Computed values

[r²SCAN] near-interface Ge dangling bond with three Ge back-bonds at GeO2/Ge(001), 1.5 Å into the Ge from interface 2, total charge 0, reaction: Ge-H + H′2 → Ge-H′ + HH′ (remark: one path at one site in one model; only H's modes are counted; not checked against measurements): zero-point correction to the forward barrier (with hydrogen) = -0.024 eV, zero-point correction to the forward barrier (with deuterium) = -0.017 eV, zero-point correction to the reverse barrier (with hydrogen) = -0.019 eV, zero-point correction to the reverse barrier (with deuterium) = -0.014 eV, zero-point correction to the reaction energy (with hydrogen) = -0.004 eV, zero-point correction to the reaction energy (with deuterium) = -0.003 eV